First-principles data

Compound, Space group, Case, Functional, Remark, Result
sinoite (Si2N2O), -, "Si-site Al, total magnetic moment 2 μB for q = +1 and 1 μB for q = 0", HISS, such values missed their lab check, "E_em^vert (e⁻ capture, initial q = +1) 5.75 eV; Franck-Condon photoionization energy for hole release from charge +1 1.68 eV"
4H-SiC, -, "Si-site Be complexed with a H interstitial, at the k site of the Si sublattice, magnetization 1 μB (charge state 0) and 0 μB (charge state -1), metastable geometry in charge state -1", DD-r2SCAN, such values missed their lab check, "E_em^vert (e⁻ capture, initial q = 0) 2.54 eV; Franck-Condon photoionization energy for hole release from charge 0 0.96 eV"
alpha-Al2O3, R-3c, "interstitial Rh, net spin 0 μB at charge +3 and 1 μB at charge +2, in a metastable form at charge +2", DD-r2SCAN, such values missed their lab check, "E_em^vert (e⁻ capture, initial q = +3) 3.89 eV; vertical photoionisation energy for electron release from charge state +2 7.27 eV; vertical emission energy for radiative hole capture at charge state +2 2.88 eV; Franck-Condon photoionization energy for hole release from charge +3 6.26 eV"
monoclinic HfO2, P21/c, "As on O's site, on the O site with 3 Hf neighbours at a mean 2.08 Å, net spin 1 μB at charge 0 and 0 μB at charge -1", DFT (r2SCAN), one charge is never the lowest (negative U); the host also self-traps holes; such energies were too low in their lab check, vertical emission energy for radiative hole capture at charge state -1 1.87 eV; Franck-Condon photoionization energy for hole release from charge 0 3.63 eV